Calculations on the reaction WH2Cp2* → WH2(cyclo[CCHCHCHCH])(Cp)* + H* on W(110) with rev-vdW-DF2 (remark: it probably has a faster way to split) yield a d(C–H) at the transition state for the bond being cleaved of 1.69 Å, an abs(ν_imag) at the TS, rigid slab of 1045 1/cm, a Bader charge on the adsorbate in the transition state (net) of -1.53 e and a zero-point energy correction to the forward activation energy of -0.16 eV.
With HSE06 on r2SCAN geometries, we obtain for an O atom (bonded to 2 In and 1 Ga; 3.03 Å from the defect) at interstitial H (charge -1; as a hydroxyl; nearest metals Zn at 2.4 Å, In at 2.5 Å, In at 2.5 Å, In at 2.6 Å and Ga at 2.9 Å) in amorphous InGaZnO4 of low density (5.53 g/cm³) (remark: such values missed their lab check; a learned potential made the glass; it may ionize in a larger cell; metals trap two of the electrons, and in HSE06 such forms are almost never as stable as charge +1) a ¹⁷O quadrupole coupling C_Q (eQV_zz/h) of 7.11 MHz.
With rev-vdW-DF2//r2SCAN+rVV10, we obtain for the reaction O-H* + SiMe2(NMe2)2 → O-SiMe2(NMe2)* + HNMe2 (SiMe2(NMe2)2 = bis(dimethylamino)dimethylsilane) on methyl-terminated amorphous SiO2 with residual OH (2.8 Si-CH3 and 1.4 OH per nm²), a model of SiOCH (1.45 nm² cell) (remark: r2SCAN+rVV10 missed its lab check on barriers; one patch of a glass that a learned potential made; the slab may have a lower form) a barrier height measured from the adsorbed state of 0.56 eV and a transition-state level, with the zero of energy at the separated reactants of -0.31 eV.
With HSE06 ΔSCF on r2SCAN+rVV10 geometries, we obtain for a Mn atom (bonded to 5 C and Mn; one of 2 alike) of gaseous dimanganese decacarbonyl (Mn2(CO)10) (isolated molecule) (remark: its lab check passed, but lacked some of these elements; less sure for a transition metal in a compound) a core-level Mn 2p3/2 binding-energy shift (relative to Mn bonded to 8 C in gaseous Mn(MeCp)(CO)3) of 0.71 eV.
Calculations on a Ru_Ga center in gallium phosphide (net spin 2 μB at charge -1 and 3 μB at charge -2) with r2SCAN + one-dimensional multiphonon theory with HSE06 coupling (remark: the spin is unsure; such values missed their lab check badly, and real capture can be far faster) yield a direct multiphonon-emission cross section for conduction-band electron capture at 300 K, q = -1 of 5.6e-17 cm².
With harmonic transition-state theory on rev-vdW-DF2, we obtain for the elementary step SiClI3* + * → SiI3* + Cl* on TaSi2(10-12) with Si termination (remark: this method missed its lab check on barriers; the path may rise further; only an estimate, as no saddle converged; further bonds break past the saddle) a log₁₀ of the forward rate constant kf (s⁻¹) at 200 °C of 10.1, a log₁₀ of the forward rate constant kf (s⁻¹) at 300 °C of 10.5, a log₁₀ of the forward rate constant kf (s⁻¹) at 400 °C of 10.8, a log10 of the reverse rate coefficient in s⁻¹ per surface site at 300 °C, for unit coverages of the reacting species of -1.8 and a log10 of the reactive sticking coefficient at 300 °C of -0.9.
With CCSD(T)//ωB97X-D3(BJ), we obtain for neutral loss of OH on electron ionization of gaseous GaO(OH) (products: GaO⁺ + OH + 2 e⁻) (remark: not checked against measurements) a thermodynamic energy threshold E_thr at 0 K of 13.89 eV.
With transition-state theory on rev-vdW-DF2//r2SCAN+rVV10, we obtain for the reaction [C6H5O]* + MoO2Cl2 → Cl* + [C6H5O]MoO2Cl at a full inhibitor layer of phenol (bound by phenol + OH* → C6H5O* + H2O; 3.6 per nm²) on non-crystalline Al2O3 with 7.2 surface OH groups per square nanometer (1.11 nm² cell, gas at 10 Pa) (remark: not checked against measurements; from a constrained structure, not a true saddle; one patch of a glass that a learned potential made; the products lie above the transition state; the slab has a lower form; with estimated vibrations) an Arrhenius activation energy at 400 °C, relative to the adsorbed state of 0.64 eV, a log10 of the rate constant from the adsorbed state in s⁻¹ at 400 °C of 6.6 and a log10 of the reactive sticking coefficient at 400 °C of -7.6.
With optB88-vdW//rev-vdW-DF2, we obtain for MoOCl2 adsorbed on Si-terminated Mo5Si3(110) (remark: the same calculation in rev-vdW-DF2 missed its lab check) a binding energy to the surface (negative if bound) of -3.92 eV and a formation energy w.r.t. Mo(s) + HCl(g) + H2O(g) + H2(g) of -3.14 eV.
Calculations on SiGe (F-43m) with Ga replacing 3.7% of the Si atoms (8.7×10²⁰ cm⁻³) (ordered alloy, periodic array of neutral dopants, at the undoped r2SCAN lattice, no spin-orbit coupling) with HSE06 on r2SCAN geometries (remark: not checked against measurements) yield a M_rms·V_cell for dopant scattering of holes (q = 0.65 Å⁻¹, states 0.43 eV from Ev) of 50 eV Å³.
Calculations on the F_C–V_Si center in 4H-silicon carbide (space group P63mc, hexagonal) (on the hexagonal site of Si and the quasi-cubic site of C, net spin 1 μB at charge +2 and 2 μB at charge +1) with HISS (remark: may be a broken-symmetry spin state; such values missed their lab check) yield an emission bandwidth at 0 K for electron capture by a center of charge +2 of 0.35 eV and a luminescence band width at 0 K for capture of a hole by the defect with charge +1 of 0.35 eV.
Calculations on the Σ25 (534)[11-2] symmetric tilt grain boundary in bcc Ta with PBEsol + Landauer transport (remark: the same calculation in r2SCAN missed its lab check) yield an AR of 0.562 fΩ m², a 1 − T̄ (T̄ = mean electron transmission probability) of 49.8 % and a Landauer conductance per unit cross-sectional area of 0.8866 ×10¹⁵ S/m².
Calculations on the gas-phase reaction SnH3(nPr) → SnH3 + nPr with a collision-limit estimate on r2SCAN-D4//PBE0-D3(BJ) (remark: not checked against measurements) yield a log₁₀ of the upper-bound high-pressure-limit rate coefficient in s⁻¹ at 200 °C of -8.0, a log₁₀ of the upper-bound high-pressure-limit rate coefficient in s⁻¹ at 300 °C of -3.3 and a log₁₀ of the upper-bound high-pressure-limit rate coefficient in s⁻¹ at 400 °C of 0.0.
Calculations on CH3CCH2 adsorbed on Co(0001) with RPBE//rev-vdW-DF2 (remark: the same calculation in rev-vdW-DF2 missed its lab check; some starts fell apart, so it may be short-lived) yield a formation energy (reference species: CH4(g), H2(g)) of 3.59 eV.
Calculations on the reaction Hf(Me2amd)2* + 2 F* → Hf vacancy + HfF2(Me2amd)2(g) (Me2amd = N,N'-dimethylacetamidinate) at a top Hf atom (originally bonded to 6 F) on HfF4(100) (1.52 nm² cell) with rev-vdW-DF2//r2SCAN+rVV10 (remark: not checked against measurements; a state may be metastable) yield an energy cost of releasing the etch product from the surface into the gas phase of 3.31 eV.
Calculations on a C atom (in C8H13Pt; bonded to H, 2 C and Pt; one of 4 alike) of the adsorbed product of the step Pt(MeCp)Me3 → Pt(MeCp)Me2* + Me* on Ru(0001), with a quarter layer of O in hcp hollows (2×2) (coverage 0.99 per nm²) with PBEsol ΔSCF on r2SCAN+rVV10 geometries (remark: its lab check passed, but had no case like this; the product may have lower forms) yield a C 1s binding energy (referenced to the Fermi level, calibrated to one measured line) of 284.51 eV.